Calculated properties

1. monoclinic Cr2PbRb3Cl9 in C2: r2SCAN+U+rVV10 valence band effective density of states Nv at room temperature 2.5e+19 cm⁻³, E(VB) − E(VB−1) in the spin channel of the valence-band maximum 0.39 eV, magnitude of the VBM offset between spin channels 2.09 eV
2. tetragonal Zn4CaGe3 in P4/mmm: r²SCAN Zn 3d electron count per atom (filled states) 10, mean energy of the filled zinc 3d states measured from the Fermi level -8.03 eV, Ge 4s electron count per atom (filled states) 1.6, mean energy of the filled germanium 4s states measured from the Fermi level -9.36 eV, Ge 4p electron count per atom (filled states) 4.0, mean energy of the filled germanium 4p states measured from the Fermi level -3.56 eV